Calculated properties

Task: estimate the optB88-vdW result for ScPb2TaO6 (I4/m) (at 6 GPa) (remark: doubtful: it includes the strain energy of another functional's geometry).
Answer: ΔH relative to Fm-3m -23.13 meV atom⁻¹